bare Ru(0001) surface, reaction Ru(tmm)(CO)3 → C7H5O3Ru* + H* (by C-H scission; Ru(tmm)(CO)3 = tricarbonyl(trimethylenemethane)ruthenium) at a full inhibitor layer of 1,2,4-triazole (bound by triazole → C2H3N3*; 3.8 per nm²), less one molecule per cell,, 1.57 nm² periodic slab, gas held at 10 Pa / transition-state theory on rev-vdW-DF2//r²SCAN+rVV10 (remark: not checked against measurements; from a constrained structure, not a true saddle; the inhibitors move aside, over an unknown barrier; the top may be a constrained point on the way into the layer; with estimated vibrations) / log10 of the rate constant from the adsorbed state in s⁻¹ at 250 °C: 12.8 / log10 k_r (reverse reaction, k_r in s⁻¹) at 250 °C: 3.7 / log10 of the reaction probability per surface collision at 250 °C: -0.1
methylated amorphous SiO2 (a model of SiOCH), with 2.8 Si-CH3 and 1.4 OH per nm², reaction Ru(tmm)(CO)3 → Ru(tmm)(CO)2* + CO (Ru(tmm)(CO)3 = tricarbonyl(trimethylenemethane)ruthenium), 1.45 nm² cell, gas at 10 Pa / transition-state theory on optB88-vdW//r²SCAN+rVV10 (remark: r2SCAN+rVV10 missed its lab check on sticking probabilities; one patch of a glass that a learned potential made; the slab may have a lower form; with estimated vibrations) / log10 of the rate constant from the adsorbed state in s⁻¹ at 250 °C: -3.4
β-Si3N4(0001) with mixed OH/NH termination (6.0 and 6.0 groups per nm², respectively), reaction O-H* + HfCp(NMe2)3 → O-Hf(NMe2)3* + CpH (HfCp(NMe2)3 = (cyclopentadienyl)tris(dimethylamido)hafnium), 1.50 nm² periodic slab, gas held at 10 Pa / transition-state theory on HSE06-D3(BJ)//r²SCAN+rVV10 (remark: r2SCAN+rVV10 missed its lab check on sticking probabilities; an approximate top, which may be no true saddle; the slab has a lower form; with estimated vibrations) / log10 of the rate constant from the adsorbed state in s⁻¹ at 250 °C: 0.6
a-Ta2O5 (4.7 OH/nm²), reaction O-[C5H13O2Si]* + Ru(EtCp)2 → O-Ru(EtCp)* + [C5H13O2Si]EtCp (Ru(EtCp)2 = bis(ethylcyclopentadienyl)ruthenium) at a full inhibitor layer of trimethoxy(propyl)silane (bound by Si(nPr)(OMe)3 + H* → SiC5H13O2* + CH4O; 1.6 per nm²), less one molecule per cell,, 1.27 nm² periodic slab, gas held at 10 Pa / transition-state theory on ωB97M-V//r²SCAN+rVV10 (remark: not checked against measurements; from a constrained structure, not a true saddle; one patch of a glass that a learned potential made; the slab has a lower form; with estimated vibrations) / log10 of the rate constant from the adsorbed state in s⁻¹ at 250 °C: -43.0
bare Cu(111) surface, reaction SiMe3(NEt2) → SiMe3* + NEt2* (SiMe3(NEt2) = (diethylamino)trimethylsilane), 0.88 nm² periodic slab, gas held at 10 Pa / transition-state theory on rev-vdW-DF2//r²SCAN+rVV10 (remark: this method missed its lab check on sticking probabilities; crowded by its periodic images; with estimated vibrations) / log10 of the rate constant from the adsorbed state in s⁻¹ at 250 °C: -5.7
a-HfO2 (6.7 OH/nm²), reaction [C5H7O2]* + Hf(NEtMe)4 → NEtMe* + [C5H7O2]Hf(NEtMe)3* (Hf(NEtMe)4 = tetrakis(ethylmethylamido)hafnium) at a full inhibitor layer of acetylacetone (enol) (bound by Hacac + OH* → C5H7O2* + H2O; 3.3 per nm²), 1.19 nm² periodic slab, gas held at 10 Pa / transition-state theory on rev-vdW-DF2//r²SCAN+rVV10 (remark: not checked against measurements; a higher saddle may lie on the way; an unconfirmed saddle; crowded by its periodic images; one patch of a glass that a learned potential made; with estimated vibrations) / log10 of the rate constant from the adsorbed state in s⁻¹ at 250 °C: -15.4
bare W(110), reaction [C5H4N]* + Hf(MeCp)2Me(OMe) → Me* + [C5H4N]Hf(MeCp)2(OMe)* (Hf(MeCp)2Me(OMe) = methoxo(methyl)bis(methylcyclopentadienyl)hafnium) at a full inhibitor layer of pyridine (bound by pyridine → C5H4N* + ½ H2; 4.7 per nm²), 1.48 nm² cell, gas at 10 Pa / transition-state theory on optB88-vdW//r²SCAN+rVV10 (remark: not checked against measurements; from a constrained structure, not a true saddle; with estimated vibrations) / log10 of the rate constant from the adsorbed state in s⁻¹ at 250 °C: -31.8
a-Al2O3 (7.2 OH/nm²), reaction Mo(NMe2)4 → Mo(NMe2)3* + NMe2* (with one of the surface's OH pulled off it and onto the Mo in the product's settled form, so that the unit has no bond to the surface; Mo(NMe2)4 = tetrakis(dimethylamido)molybdenum), 1.11 nm² periodic slab, gas held at 10 Pa / transition-state theory on rev-vdW-DF2//r²SCAN+rVV10 (remark: this method missed its lab check on sticking probabilities; a higher saddle may lie on the way; a lower, reacted state exists; a structure isn't fully relaxed; crowded by its periodic images; one patch of a glass that a learned potential made; other bonds change too; the slab has a lower form; with estimated vibrations) / log10 of the rate constant from the adsorbed state in s⁻¹ at 250 °C: 0.0
bare Mo(110) surface, reaction Mo(NtBu)2(NMe2)2 → Mo(NtBu)(NMe2)2* + NtBu* (Mo(NtBu)2(NMe2)2 = bis(tert-butylimido)bis(dimethylamido)molybdenum) at a full inhibitor layer of butanal (bound by butanal → C4H7O* + ½ H2; 5.9 per nm²), less one molecule per cell,, 1.54 nm² periodic slab, gas held at 10 Pa / transition-state theory on rev-vdW-DF2//r²SCAN+rVV10 (remark: not checked against measurements; a structure isn't fully relaxed; a surface atom is drawn up, over an unknown barrier; from a constrained structure, not a true saddle; its electronic state is in doubt; with estimated vibrations) / log10 of the rate constant from the adsorbed state in s⁻¹ at 250 °C: -55.3
Si(110), with one H on each top Si atom, reaction Si-H* + Si2H6 → Si-SiH2(SiH3)* + H2, 1.25 nm² cell, gas at 10 Pa / transition-state theory on ωB97M-V//r²SCAN+rVV10 (remark: r2SCAN+rVV10 missed its lab check on sticking probabilities; with estimated vibrations) / log10 of the rate constant from the adsorbed state in s⁻¹ at 250 °C: -15.3
a-TiO2 (4.1 OH/nm²), reaction O-[C6H11]* + Hf(NMe2)4 → O-Hf(NMe2)3* + [C6H11]NMe2 (Hf(NMe2)4 = tetrakis(dimethylamido)hafnium) at a full inhibitor layer of 3-hexyne (bound by hexyne + H* → C6H11*; 2.7 per nm²), less one molecule per cell,, 1.46 nm² periodic slab, gas held at 10 Pa / transition-state theory on rev-vdW-DF2//r²SCAN+rVV10 (remark: not checked against measurements; one patch of a glass that a learned potential made; with estimated vibrations) / log10 of the rate constant from the adsorbed state in s⁻¹ at 250 °C: 4.0
amorphous WO3 with 4.1 OH per nm² (a model of tungsten's native oxide), reaction Mo(C6H6)2 → C12H11Mo* + H* (by C-H scission), 1.46 nm² cell, gas at 10 Pa / transition-state theory on HSE06-D3(BJ)//r²SCAN+rVV10 (remark: r2SCAN+rVV10 missed its lab check on sticking probabilities; a higher saddle may lie on the way; a lower path may exist; an electron probably moves on adsorption; its electronic state is in doubt; may be too low, as electrons probably enter the slab's coarsely sampled conduction band; one patch of a glass that a learned potential made; the adsorbed molecule is an ion; the path was followed in a higher electronic state; with estimated vibrations) / log10 of the rate constant from the adsorbed state in s⁻¹ at 250 °C: -4.0